Calculated properties

Q: What does r2SCAN+rVV10 give for the reaction O-[C5H13O2Si]* + HfI4 → O-HfI3* + [C5H13O2Si]I at a full inhibitor layer of trimethoxy(propyl)silane (bound by Si(nPr)(OMe)3 + H* → SiC5H13O2* + CH4O; 2.8 per nm²) on amorphous SiO2 with 4.1 OH/nm² (A = 1.45 nm² per cell) (remark: an unconfirmed saddle; one patch of a glass that a learned potential made; the slab has a lower form)?
A: The transition-state Si–I distance (reacting atoms) is 3.66 Å, the transition-state Hf–O distance (reacting atoms) is 2.25 Å, the transition-state Si–O distance (reacting atoms) is 2.47 Å and the transition-state Hf–I distance (reacting atoms) is 2.81 Å.